formula & space group & theory & result \\
\hline
BaNiPuSe3 & Cmcm & r²SCAN+rVV10 & band centre from the Fermi level (filled shells, Pu 5f) -1.30 eV; electrons per atom (filled shells, Se 4p) 4.7; band centre from the Fermi level (filled shells, Se 4p) -3.47 eV \\
Y8Ge3AsTe4 & R-3m & r²SCAN+rVV10 & band centre from the Fermi level (filled shells, As 4s) -11.08 eV; electrons per atom (filled shells, As 4p) 4.0; band centre from the Fermi level (filled shells, As 4p) -2.99 eV; electrons per atom (filled shells, Te 5s) 1.6; band centre from the Fermi level (filled shells, Te 5s) -12.16 eV; electrons per atom (filled shells, Te 5p) 4.6 \\
Bi$_{2}$La$_{6}$SiTe$_{3}$ & C2/m, #12 & r²SCAN+rVV10 & band centre from the Fermi level (filled shells, Bi 6s) -10.77 eV; electrons per atom (filled shells, Bi 6p) 3.7; band centre from the Fermi level (filled shells, Bi 6p) -2.22 eV; electrons per atom (filled shells, Te 5s) 1.6; band centre from the Fermi level (filled shells, Te 5s) -11.93 eV; electrons per atom (filled shells, Te 5p) 4.5 \\
AlAs$_{2}$Ba & Immm, #71 & r²SCAN+rVV10 & band centre from the Fermi level (filled shells, As 4p) -2.07 eV \\
KTlAgCl4 & Cmcm & r²SCAN+rVV10 & band centre from the Fermi level (filled shells, Ag 4d) -3.61 eV; electrons per atom (filled shells, Cl 3p) 5.5; band centre from the Fermi level (filled shells, Cl 3p) -2.33 eV \\
S$_{2}$SbTe$_{3}$Y$_{6}$ & C2/m, #12 & r²SCAN+rVV10 & band centre from the Fermi level (filled shells, Te 5s) -12.53 eV; electrons per atom (filled shells, Te 5p) 4.6; band centre from the Fermi level (filled shells, Te 5p) -4.14 eV; electrons per atom (filled shells, S 3p) 4.6; band centre from the Fermi level (filled shells, S 3p) -5.56 eV \\
As$_{4}$PS$_{3}$Y$_{8}$ & R-3m, #166 & r²SCAN & band centre from the Fermi level (filled shells, P 3p) -3.32 eV; electrons per atom (filled shells, S 3p) 4.7; band centre from the Fermi level (filled shells, S 3p) -5.19 eV \\
Co3In2S2 & R-3m & r²SCAN & band centre from the Fermi level (filled shells, S 3p) -4.37 eV \\